With HSE06, we obtain for Mg on Cu's site in Cu2TiSe3 (space group C2/m) (site 4i at 0.04 0 0.16) (remark: further charges may be stable) a (+1/0) charge transition level above the VBM of 0.51 eV and a (+1/0) charge transition level below the CBM of 0.33 eV.
Calculations on Gd incorporated on the Sr sublattice in Sr2P6O17 (space group P21) (at (0.19, 0, 0.38), Wyckoff 2a) with r2SCAN with HSE06 band edges (remark: 4f levels left out) yield a (+1/−1) charge transition level above the VBM of 4.96 eV and a (+1/−1) charge transition level below the CBM of 2.53 eV.
Calculations on Nb incorporated on the Hf sublattice in cubic hafnium vanadate (space group Pa-3) with r2SCAN with HSE06 band edges (remark: further charges may be stable) yield a (+1/0) charge transition level above the VBM of 3.40 eV and a (+1/0) charge transition level below the CBM of 0.74 eV.
Calculations on an oxygen divacancy in theta-aluminium oxide (space group C2/m) with PBE0 yield a (+2/0) charge transition level above the VBM of 3.81 eV and a (0/−1) charge transition level above the VBM of 6.78 eV.
Calculations on Nb incorporated on the Zr sublattice in Ca2ZrO4 (space group Pbam) with r2SCAN with HSE06 band edges yield a (+1/0) charge transition level above the VBM of 4.10 eV, a (+1/0) charge transition level below the CBM of 1.37 eV and a (0/−1) charge transition level below the CBM of 0.49 eV.
Calculations on a missing Al atom in silver aluminum oxide (AgAlO2) (space group Pna21) with HSE06 yield a (+1/0) charge transition level above the VBM of 0.66 eV and a (+1/0) charge transition level below the CBM of 1.73 eV.
With r2SCAN with HSE06 band edges, we obtain for W incorporated on the As sublattice in orthorhombic diarsenic pentoxide (at (0.12, 0.65, 0.9), Wyckoff 4a) (remark: further charges may be stable) a (+1/0) charge transition level above the VBM of 2.90 eV and a (+1/0) charge transition level below the CBM of 0.86 eV.
With DD-RSH-CAM, we obtain for H at an interstitial site in ZnSiSb2 (space group I-42d) a (+1/−1) charge transition level above the VBM of 0.28 eV and a (+1/−1) charge transition level below the CBM of 0.80 eV.
With HSE06, we obtain for N incorporated on the Sn sublattice in orthorhombic dicalcium stannide a (+1/0) charge transition level above the VBM of 0.18 eV and a (+1/0) charge transition level below the CBM of 0.21 eV.
With HSE06, we obtain for Sr vacancy in Sr2InNbO6 (space group P21/c) a (+2/+1) charge transition level above the VBM of 0.74 eV.
With r2SCAN with HSE06 band edges, we obtain for antisite Hf on the Al sublattice in Ca2Al2Hf2O9 (space group Pbcn) a (+1/0) charge transition level above the VBM of 5.71 eV, a (+1/0) charge transition level below the CBM of 1.13 eV, a (0/−1) charge transition level above the VBM of 5.83 eV, a (0/−1) charge transition level below the CBM of 1.01 eV, a (−1/−2) charge transition level above the VBM of 5.99 eV and a (−1/−2) charge transition level below the CBM of 0.85 eV.
Calculations on H at an interstitial site in Ga7AlSb8 (space group F-43m) with DD-RSH-CAM yield a (+1/−1) charge transition level above the VBM of 0.35 eV and a (+1/−1) charge transition level below the CBM of 0.68 eV.
With DD-RSH-CAM, we obtain for S on Mo's site in 3R-MoS2 (space group R3m) (remark: further charges may be stable) a (0/−1) charge transition level above the VBM of 0.70 eV and a (0/−1) charge transition level below the CBM of 0.64 eV.
With r2SCAN with HSE06 band edges, we obtain for N incorporated on the O sublattice in zircon-type scandium orthovanadate (remark: further charges may be stable) a (+1/−1) charge transition level above the VBM of 1.97 eV and a (+1/−1) charge transition level below the CBM of 2.20 eV.
Calculations on Al incorporated on the Ge sublattice in TiGe2O6 (space group C2/c) with r2SCAN with HSE06 band edges yield a (0/−1) charge transition level above the VBM of 1.56 eV and a (0/−1) charge transition level below the CBM of 3.56 eV.
With DD-RSH-CAM, we obtain for H vacancy in SrMgNiH4 (space group P213) (site 4a at 0.93 0.93 0.93) (remark: further charges may be stable) a (+1/0) charge transition level above the VBM of 1.45 eV and a (+1/0) charge transition level below the CBM of 1.74 eV.